## CsBi3S5 in #62
r2SCAN+rVV10 results
density ρ: 5.88 g/cm3
decomposition energy ΔEd (compound minus competing phases): -11 meV atom⁻¹
cohesive energy: 3.34 eV atom⁻¹

## Ga5Si11As4 in #6
r2SCAN results
formation energy: -0.14 eV atom⁻¹

## NaTaO3 in #161
r2SCAN results
ε_inf: 4.63

## CaInF3 in #160
r2SCAN results
static relative permittivity: 10.7

## LiCa4(BO3)3 in #9
HSE06 results
calculated band gap Eg: 5.96 eV

## TaW2B2 in P4/mbm
r2SCAN results
formation energy: -0.40 eV atom⁻¹

## ScVPt in F-43m
PBE results
magnetic moment: 0.00 μB/atom

## PrOs2B2 in #70
PBEsol, quasi-harmonic to first order results
orientationally averaged linear TEC α at room temperature (GGA-PBEsol): 4.4 ppm/°C
mean linear CTE (300–1000 K, PBEsol): 5.3 ppm/°C
thermodynamic Gruneisen parameter γth from PBEsol at room temperature: 1.17